rigid-ion Morse (force field) gives cubic ordered Mg0.5Zn0.5Sc2O4 in F-43m, cubic a v_L (polycrystal) of 8.108 km s⁻¹, a polycrystalline transverse sound velocity of 4.291 km s⁻¹ and a θ_D from the mean sound velocity of 625.0 K.
PET-OMat-S (machine-learned potential) gives Ru2P in Fm-3m a v_L (polycrystal) of 5.801 km s⁻¹, a polycrystalline transverse sound velocity of 2.466 km s⁻¹ and a θ_D from the mean sound velocity of 342.8 K.
MACE-MPA-0 (machine-learned potential) gives FeCo in Pm-3m (on the lattice of BeCo) a v_L (polycrystal) of 7.617 km s⁻¹, a polycrystalline transverse sound velocity of 4.037 km s⁻¹ and a θ_D from the mean sound velocity of 654.2 K.
PET-MAD-S 1.6 (machine-learned potential) predicts that pyrite-type OsS2 has a v_L (polycrystal) of 6.161 km s⁻¹, a polycrystalline transverse sound velocity of 3.793 km s⁻¹ and a θ_D from the mean sound velocity of 505.7 K.
MACE-MPA-0 (machine-learned potential) predicts that ZnO in R-3m (on the lattice of NiO) has a v_L (polycrystal) of 7.028 km s⁻¹, a polycrystalline transverse sound velocity of 3.392 km s⁻¹ and a θ_D from the mean sound velocity of 534.2 K. When unstrained ZnO (P63mc) is measured, the transverse speed of sound is 2.945 km/s (300 K). When unstrained ZnO (hexagonal, point group 6mm, P63mc) is measured, the longitudinal speed of sound is 6400 m/s (single crystal, extensional mode). When unstrained ZnO (zincite, P63mc) is measured, the Debye temperature is 410 K (from elastic constants).
PET-OMat-S (machine-learned potential) predicts that AuCu3-type Bi3La has a v_L (polycrystal) of 2.852 km s⁻¹, a polycrystalline transverse sound velocity of 1.489 km s⁻¹ and a θ_D from the mean sound velocity of 156.8 K.
MACE-MPA-0 (machine-learned potential) gives Ba3NP in Pm-3m a v_L (polycrystal) of 3.639 km s⁻¹, a polycrystalline transverse sound velocity of 2.049 km s⁻¹ and a θ_D from the mean sound velocity of 215.5 K.
revPBE gives hexagonal InAs in P63/mmc, hexagonal a v_L (polycrystal) of 3.514 km s⁻¹, a polycrystalline transverse sound velocity of 1.647 km s⁻¹ and a θ_D from the mean sound velocity of 188.5 K. Experiment gives InAs (F-43m) a longitudinal speed of sound of 4.28 km/s, a transverse speed of sound of 2.35 km/s and a Debye temperature of 250 K.
DFT-PBEsol predicts that cubic antiperovskite PbSr3O (remark: doubtful) has a v_L (polycrystal) of 3.945 km s⁻¹, a polycrystalline transverse sound velocity of 2.429 km s⁻¹ and a θ_D from the mean sound velocity of 266.3 K.
DFT-PBEsol gives antifluorite Mg2Ge in Fm-3m a v_L (polycrystal) of 5.982 km s⁻¹, a polycrystalline transverse sound velocity of 3.760 km s⁻¹ and a θ_D from the mean sound velocity of 443.7 K. As measured, it has a Debye temperature of 363 K.
DFT (LDA) gives rock-salt CdO a v_L (polycrystal) of 5.221 km s⁻¹, a polycrystalline transverse sound velocity of 2.456 km s⁻¹ and a θ_D from the mean sound velocity of 354.0 K. As measured, CdO (Fm-3m) has a Debye temperature of 415 K (cubic).
DFT-PBE gives LiZnN in P-43m a v_L (polycrystal) of 6.386 km s⁻¹, a polycrystalline transverse sound velocity of 3.771 km s⁻¹ and a θ_D from the mean sound velocity of 570.2 K.
GFN1-xTB (tight binding) gives cubic TiN in Fm-3m, cubic (at p = 9 GPa) a v_L (polycrystal) of 8.493 km s⁻¹, a polycrystalline transverse sound velocity of 4.401 km s⁻¹ and a θ_D from the mean sound velocity of 708.7 K. Experimentally, TiN (B1, Fm-3m) at ambient pressure has a Debye temperature of 636 K (calorimetric, computed per mole of metal atoms, not per mole of all atoms, low-temperature specific heat). Experimentally, TiN (Fm-3m) at ambient pressure has a longitudinal speed of sound of 9.4 km/s (Brillouin scattering) and a transverse speed of sound of 5.72 km/s (Brillouin scattering).
DFT-r2SCAN gives cubic IrSi in P213, cubic a v_L (polycrystal) of 5.372 km s⁻¹, a polycrystalline transverse sound velocity of 2.627 km s⁻¹ and a θ_D from the mean sound velocity of 370.6 K.
PET-OMAD-S (machine-learned potential) predicts that cubic HgSr in Pm-3m, cubic has a v_L (polycrystal) of 2.647 km s⁻¹, a polycrystalline transverse sound velocity of 1.518 km s⁻¹ and a θ_D from the mean sound velocity of 161.6 K.
PET-OMat-S (machine-learned potential) predicts that MoIrSi in F-43m has a v_L (polycrystal) of 5.439 km s⁻¹, a polycrystalline transverse sound velocity of 2.485 km s⁻¹ and a θ_D from the mean sound velocity of 326.1 K.
SevenNet-0 (machine-learned potential) predicts that KSn2 in Fd-3m has a v_L (polycrystal) of 3.112 km s⁻¹, a polycrystalline transverse sound velocity of 1.526 km s⁻¹ and a θ_D from the mean sound velocity of 159.7 K.
MACE-MPA-0 (machine-learned potential) gives cubic perovskite CaCsCl3 a v_L (polycrystal) of 3.743 km s⁻¹, a polycrystalline transverse sound velocity of 2.081 km s⁻¹ and a θ_D from the mean sound velocity of 215.5 K.
PET-OMat-S (machine-learned potential) gives HfAs in Fm-3m a v_L (polycrystal) of 4.262 km s⁻¹, a polycrystalline transverse sound velocity of 2.175 km s⁻¹ and a θ_D from the mean sound velocity of 267.8 K.
PET-OMat-S (machine-learned potential) predicts that MgCuSn in F-43m has a v_L (polycrystal) of 4.375 km s⁻¹, a polycrystalline transverse sound velocity of 2.297 km s⁻¹ and a θ_D from the mean sound velocity of 280.9 K.
PET-MAD-S 1.6 (machine-learned potential) predicts that Li3NbS4 in P-43m has a v_L (polycrystal) of 3.015 km s⁻¹, a polycrystalline transverse sound velocity of 1.401 km s⁻¹ and a θ_D from the mean sound velocity of 154.6 K.
MACE-MPA-0 (machine-learned potential) gives cubic VMg4N4 in P-43m, cubic a v_L (polycrystal) of 8.708 km s⁻¹, a polycrystalline transverse sound velocity of 5.059 km s⁻¹ and a θ_D from the mean sound velocity of 723.9 K.
DFT-PBE predicts that monoclinic GaIn2P3 in Cm, monoclinic has a v_L (polycrystal) of 5.006 km s⁻¹, a polycrystalline transverse sound velocity of 2.832 km s⁻¹ and a θ_D from the mean sound velocity of 322.9 K.
MACE-MPA-0 (machine-learned potential) gives TiZn2 in Fd-3m a v_L (polycrystal) of 5.577 km s⁻¹, a polycrystalline transverse sound velocity of 3.080 km s⁻¹ and a θ_D from the mean sound velocity of 413.5 K.
SevenNet-l3i5 (machine-learned potential) gives cubic Pb2RuLi in Fm-3m, cubic a v_L (polycrystal) of 3.020 km s⁻¹, a polycrystalline transverse sound velocity of 0.838 km s⁻¹ and a θ_D from the mean sound velocity of 104.8 K.
DFT-PBE predicts that Al4PAs2Sb in Pm has a v_L (polycrystal) of 5.733 km s⁻¹, a polycrystalline transverse sound velocity of 3.287 km s⁻¹ and a θ_D from the mean sound velocity of 374.8 K.
MACE-MPA-0 (machine-learned potential) predicts that HfC in Fm-3m (on the lattice of TiC) has a v_L (polycrystal) of 7.731 km s⁻¹, a polycrystalline transverse sound velocity of 4.321 km s⁻¹ and a θ_D from the mean sound velocity of 661.0 K. As measured, unstrained HfC (NaCl type, Fm-3m) has a Debye temperature of 461 K (298 K, diffraction, X-ray Debye-Waller factors).
MACE-MPA-0 (machine-learned potential) gives cubic SnRb2Br6 a v_L (polycrystal) of 2.029 km s⁻¹, a polycrystalline transverse sound velocity of 1.151 km s⁻¹ and a θ_D from the mean sound velocity of 113.9 K.
EAM (force field) predicts that L12 PdFe3 in Pm-3m, cubic has a v_L (polycrystal) of 4.748 km s⁻¹, a polycrystalline transverse sound velocity of 2.267 km s⁻¹ and a θ_D from the mean sound velocity of 325.5 K.
PET-MAD-S 1.6 (machine-learned potential) gives Mg3Sn in Pm-3m a v_L (polycrystal) of 4.810 km s⁻¹, a polycrystalline transverse sound velocity of 2.821 km s⁻¹ and a θ_D from the mean sound velocity of 331.8 K.
SevenNet-0 (machine-learned potential) gives cubic NiGeAs in F-43m, cubic a v_L (polycrystal) of 4.412 km s⁻¹, a polycrystalline transverse sound velocity of 1.520 km s⁻¹ and a θ_D from the mean sound velocity of 202.5 K.
PW91 predicts that hexagonal ordered Si0.5Ge0.5 in P63/mmc, hexagonal has a v_L (polycrystal) of 4.840 km s⁻¹, a polycrystalline transverse sound velocity of 2.400 km s⁻¹ and a θ_D from the mean sound velocity of 302.8 K.